DFT results

InSb2Te4 (R-3m) / r2SCAN+rVV10 / bulk modulus: 35 GPa
CeAuIn (P-62m, hexagonal) / r2SCAN / bulk modulus: 78 GPa